DFT results

r²SCAN predicts that InHF2 [P4/mmm, #123] (-1.5% biaxial strain in the (001) plane) has a computed smallest direct gap of 3.026 eV. GGA-PBEsol predicts that Zn4S3Te [Cm, #8] (-3% biaxial strain in the (001) plane) has a computed smallest direct gap of 0.687 eV. GGA-PBEsol gives Ta3VO10 [P-4] a mean electron mass of 0.64 m_e. GGA-PBE gives CuAu-ordered Ga2AsSb an elastic constant C44 of 41.09 GPa.